Simulation summary

Formula  System  Theory  Remark  Work function (WF) of the surface with the adsorbed species [eV]
bare Ru(0001)  adsorbed product of the step SiMe3(NMe2) → SiMe3* + NMe2*, coverage 0.99 per nm²  r²SCAN on r²SCAN+rVV10 geometries  the product may have lower forms  4.11
adsorbate-free Cu(111)  adsorbed atomic Br, adsorbed at an areal density of 1.14/nm²  r²SCAN on r²SCAN+rVV10 geometries  -  4.89